DFT results

Compound, Symmetry, System, Theory, Work function [eV], observed
TiMo7 (112) surface, "P4/mmm, tetragonal", -, DFT-r2SCAN, 4.52, -
YNiGe2 (111) surface, "Cmcm, orthorhombic", no spin, DFT-r2SCAN, 4.20, -
Ta4Ga2N (120) surface, "Pbam, orthorhombic", -, DFT-r2SCAN, 4.39, -
TaMo (111) surface, "Cmmm, orthorhombic", -, DFT-r2SCAN, 4.68, -
Mo2N (10-11) surface, "P63/mmc, hexagonal", -, DFT-r2SCAN, 4.45, Mo2N (phase not stated): work function = 5.33 eV
MnCo3Ge2 (10-12) surface, "P-3m1, trigonal", -, DFT-r2SCAN, 4.64, -
Sc3Si, P42/n, (110) surface, DFT-r2SCAN, 3.08, -
CeIrZn2 (111) surface, "Cmcm, orthorhombic", -, DFT-r2SCAN, 3.34, -